Tl2LiAgBr2Cl2 [Pmm2]; PBEsol; formation energy -0.98 eV per atom